- CaCu2Si2 (I4/mmm, #139), neutral Cu vacancy defect (Vac_Cu), Cu-rich limit: DFT (r2SCAN) defect formation energy without geometry optimisation 1.52 eV, change in total magnetization 0.0 μB